Computed values

We ran DFT-LDA on CuCo(11-20) surface in R-3m, no. 166 (film 8.6 angstroms in thickness) and found that its workfunction is 4.83 eV. When the (0001) surface of hcp Pd in P63/mmc (11.4 Å film) is calculated with PW91, the workfunction is 5.25 eV. Experimentally, Pd (Fm-3m) has a work function of 5.12 eV (given as chemical potential of solid metal). When Cu3Au-type Cu3Pd(111) surface (film 4.2 angstroms in thickness) is calculated with GGA-PBE, the workfunction is 4.91 eV. We ran rev-vdW-DF2 on a (110) slab of Ra (roughly 11 Å in thickness, outermost Ra sites occupied by Mo) and found that its workfunction is 3.96 eV.